We ran GFN1-xTB (tight binding) on rhombohedral C6 Ge1 Si3 (R3m, no. 160) (under an applied pressure of 4 GPa) and found that its volume is 10.3 Å³ per atom.

We ran HSE06@PBE on Hf3SiO8 (Immm) (-1.6% uniaxial strain along [010]) and found that its calculated band gap is 4.60 eV.